Q: What does DFT (r2SCAN) give for a pair of nitrogen and oxygen interstitials in Co in No. 225 (108 atoms in the defect-free supercell) (remark: not checked against measurements; r2SCAN overstates cobalt's moment)?
A: The binding energy (most stable structure identified, positive for attraction and negative for repulsion) is 0.165 eV.